DFT results

DFT (PBEsol) run on LuGaO₃ (#146) finished: a = 5.419 Å, c lattice constant = 14.01 Å, ρ = 8.184 g/cc, mean nearest-neighbour (NN) spacing = 2.013 Å, mean interatomic distance between lutetium and its 6 nearest neighbouring atoms = 2.224 Å [measured: LuGaO3 (phase not stated): density = 8.8 g/cm³]
DFT-LDA run on Sc₂AgNaTe₄ (#123), Br_Te defect (next to 2 Ag and 4 Sc), 1 of 16 replaced (remark: doubtful: it includes the strain energy of another functional's geometry) finished: ΔE_sub = -0.54 eV